1. LiBGeO₄ in I4̄, #82, +0.5% biaxial strain in the (110) plane: HSE06@PBE theoretical smallest direct gap 6.909 eV
2. ordered Hg₀.₇₅Cd₀.₂₅S₀.₅Se₀.₅ in Cmm2, #35, on the lattice of Hg3PbS2Se2: r²SCAN theoretical smallest direct gap 0.456 eV
3. HfZrSeO₅ in Pm, #6: r²SCAN+D3(BJ) theoretical smallest direct gap 1.381 eV
4. In2O3 in C2/m, at 8 GPa: HSE06 theoretical smallest direct gap 2.462 eV [experimental value: In2O3 (cubic, Ia-3) at ambient pressure: band gap = 2.8 eV]